Calculated properties

- cadmium dolomite (CdMgC₂O₆): HISS computed minimum direct band gap 7.571 eV
- tetragonal ZrVCu₂Pb₄ (P4mm, tetragonal): WC (remark: doubtful: it includes the strain energy of another functional's geometry) enthalpy of formation 0.16 eV per atom
- trigonal Hg₃Zn₃S₄Se₂ (P3m1, trigonal), +1.5% uniaxial strain along [11-20]: HSE06 computed band gap E_g 0.69 eV
- hexagonal Nb₃GeO₆ (P6₃22, hexagonal), +1.6% biaxial strain in the (0001) plane: optPBE-vdW DOS within ~0.4 eV of E_F 0.459 states/eV per atom, strain energy 8.264 meV atom⁻¹, ⟨σ_∥⟩ (tension positive) 6.312 GPa
- tetragonal Ti₃MnFe₂ (P4/mmm, tetragonal): PET-OMat-S (machine-learned potential) wavenumber of the lowest-lying optical phonon at the Brillouin zone centre (negative if imaginary) 112.8 cm^-1
- MgGeN2 (R-3m): r²SCAN conduction-band effective mass 0.21 m0
- Au4Li3 (Immm): HSEsol DOS within ~0.2 eV of E_F 0.210 states/eV per atom
- rhombohedral Sc₄RhCo₂Hg (R3̄m, rhombohedral), -2.4% biaxial strain in the (0001) plane: PBEsol+DMFT computed band gap E_g 0.00 eV
- tetragonal Zn₃N₂ (I4/mmm, tetragonal): MACE-MPA-0 (machine-learned potential) bulk modulus 134 GPa
- monoclinic SrMg₅Se₆ (C2/m, monoclinic): PET-OMat-S (machine-learned potential) (remark: without LO-TO splitting) maximum zone-center phonon frequency (no LO-TO splitting) 300 cm^-1
- rhombohedral MgRh₄Ga₃ (R3̄m, rhombohedral), at 8 GPa: r²SCAN DOS within ~0.2 eV of E_F 0.174 states/eV per atom
- orthorhombic TiCuGa₂ (Cmcm, orthorhombic): PBEsol computed band gap E_g 0.00 eV